DFT results

1. isolated Rh atom on a suspended pristine 1H-WS2 monolayer: HSE06+rVV10 on r2SCAN+rVV10 geometries (remark: not checked against measurements) E_b for penetration through the sheet, from the landing site 4.65 eV
2. [In(H2O)6]³⁺(aq) + C4H4O4²⁻(aq) ⇌ [In(C4H5O4)(OH)(H2O)4]⁺(aq) + H2O, ligand, in any protonation state: succinate: LC-ωPBE-D3(BJ)/SMD//B3LYP-D4 with no outer waters (remark: the same calculation in ωB97M-V/SMD missed its lab check; the method's mean absolute error on like measurements is 8.8 log units) decadic logarithm of the complexation constant at 25 °C 18.8
3. 2H-MoSe2, point defect Ge(Mo), growth conditions chosen to minimise the dopant's formation energy, chemical potentials of -0.07 eV (Ge) and -1.44 eV (Mo) referenced to the elements: r2SCAN+rVV10 with HSE06 band edges (remark: the defect may not keep this charge in a larger cell; not checked against measurements) formation energy at the VBM for charge state +2 3.44 eV
4. 3C-SiC (F-43m) with In on 1.56% of the C sites (7.6×10²⁰ cm⁻³), periodic array of neutral dopants, at the undoped r2SCAN lattice, no spin-orbit coupling: r2SCAN (remark: not checked against measurements) theoretical energy gap change due to doping, between the band edges of host character 0.122 eV
5. gaseous GeH3(NCO), name: (isocyanato)germane: CCSD(T)//ωB97X-D3(BJ) (remark: not checked against measurements) vertical ionisation energy (VIE) 10.84 eV, adiabatic IE 10.48 eV, adiabatic electron affinity E_ea -0.05 eV, vertical electron detachment energy of the anion 2.16 eV
6. gaseous Mo(HCOO)(OH)I2: ωB97X-D3(BJ) molecular dipole moment 3.59 D
7. bare wurtzite ZnO(10-10) surface, C atom (in C9H24HfN3; bonded to 2 H, N and C; one of 3 alike) of the adsorbed product of the step Hf(NEtMe)4 → Hf(NEtMe)3* + NEtMe*, coverage = 0.75/nm2: HSE06 ΔSCF on r2SCAN+rVV10 geometries (remark: not checked against measurements; the product may have lower forms) C 1s XPS peak shift in binding energy, referenced to C with bonds to 2 H, N and C in Hf(NEtMe)4 vapour -0.04 eV
8. gas-phase reaction Ru(tmm)(CO)2 + Si(OH)(CH3)(OSiH3)2 → RuH(OSi(CH3)(OSiH3)2)(tmm)(CO)2, second reactant: a molecular model of a silanol beside a methyl; surface modeled: a low-k organosilicate; tmm: trimethylenemethane: ωB97X-D3(BJ) (remark: the pair has a much lower bound form, so the molecule may stay on the site instead; a species has a lower, rearranged form; a species is a high-lying triplet, not what would really form) S(products) − S(reactants) at 298 K and 1 bar -178.0 J/(mol K), ΔZPE_rxn -11.9 kJ mol⁻¹
9. Si, Au(Si)–In(Si) center, charge -2, atom: Si with 3 Si at 2.32 to 2.35 Å and 1 Au at 2.35 Å, 2.4 Å from the defect: PBEsol ΔSCF on r2SCAN geometries (remark: such values missed their lab check; one k-point can split like atoms by about 0.3 eV; the frozen core may make Si's shifts 10 to 20% too large) Si 2p core-electron binding energy shift (ΔCEBE) relative to the pristine lattice -1.07 eV
10. gaseous AlH(NEt2), name: (diethylamido)hydridoaluminium: ωB97M-V//ωB97X-D3(BJ) (remark: not checked against measurements) vertical ionisation energy (VIE) 7.13 eV, adiabatic IE 5.91 eV, vertical first electron affinity 0.65 eV, adiabatic electron affinity E_ea 1.17 eV, vertical electron detachment energy of the anion 1.43 eV
11. clean TiN (100) facet, reaction [C5H7O2]* + Ru(C6H6)(chd) → [C5H7O2]Ru(C6H6)* + chd (Ru(C6H6)(chd) = (benzene)(1,3-cyclohexadiene)ruthenium) at a full inhibitor layer of acetylacetone (enol) (bound by Hacac → C5H7O2* + ½ H2; 3.4 per nm²), A = 1.78 nm² per cell: r2SCAN+rVV10 (remark: not checked against measurements; from a constrained structure, not a true saddle) transition-state energy relative to the separated reactants 4.77 eV
12. HfO2 with the monoclinic P21/c structure and dual cation substitution by Ga (12.5%) and Ta (12.5%), relaxed lattice parameters and positions (zero stress), one Hf24Ga4Ta4O64 SQS, no configurational averaging: HSE06 on r2SCAN+rVV10 geometries (remark: not checked against measurements) theoretical energy band gap (counting any defect levels) 5.0 eV
13. low-density amorphous InGaZnO4 (4.75 g/cm³), O atom (bonded to 2 In and 1 Ga; 3.57 Å from the defect) at an O vacancy holding two H (charge +2; as one H on metal and a hydroxyl; the missing O was bonded to 1 In, 1 Ga and 1 Zn; nearest metals Ga at 1.8 Å, In at 2.1 Å, Zn at 2.6 Å, Ga at 3.1 Å and Zn at 3.8 Å): r2SCAN (remark: such values missed their lab check; a learned potential made the glass) NQCC C_Q for ¹⁷O 5.97 MHz, electric-field-gradient (EFG) asymmetry η 0.10
14. the reactant complex of the gas-phase ligand exchange Ir(Me-amd)(CO)2 + BH3 → IrH(CO)2 + BH2N(C(CH3)(NCH3))(CH3), singlet; Me-amd: N,N'-dimethylacetamidinate: PW6B95-D3(BJ)//ωB97X-D3(BJ) (remark: not checked against measurements) enthalpy relative to the separated reactants at 298 K -104.6 kJ mol⁻¹
15. F on O's site in a stack of amorphous SiO2 between Ru(0001) electrodes with 1.1 more O per nm², 2.4 Å from the terminating plane of the electrode at interface 1, local bonding 1 Ru + 1 Si, density per area 10.5×10¹³ cm⁻²: LAK (remark: one site in one model; only its sign was checked against measurements) shift of the metal/oxide barrier for electrons (positive toward higher effective work function) -0.47 eV
16. gaseous W(CO)(PH3), name: carbonyl(phosphine)tungsten: binary-encounter-Bethe (BEB) theory on Hartree-Fock orbitals with an ωB97M-V threshold (remark: not checked against measurements; Hartree-Fock's electronic state may differ from DFT's) total electron-impact ionization cross section at 50 eV 14.0 Å², total electron-impact ionization cross section at 70 eV 14.3 Å², total electron-impact ionization cross section at 100 eV 13.6 Å², total electron-impact ionization cross section at 200 eV 10.6 Å², total electron-impact ionization cross section at 500 eV 6.15 Å², total electron-impact ionization cross section at 1000 eV 3.71 Å²